Calculated properties

hydrogen interstitial defect in amorphous In-Si-Zn oxide of metal composition In:Si:Zn = 3:1:2, averaged over samples by HSE06 + transition-state theory with r2SCAN prefactors (remark: a learned potential made the glass; the activation energy is too high, to judge by measurements on In-Ga-Zn oxides) → log10 of the defect diffusivity in cm²/s, charge +1, 100 °C -17.5, log10 of the defect diffusivity in cm²/s, charge +1, 200 °C -14.1, log10 of the defect diffusivity in cm²/s, charge +1, 300 °C -12.0, log10 of the defect diffusivity in cm²/s, charge +1, 400 °C -10.4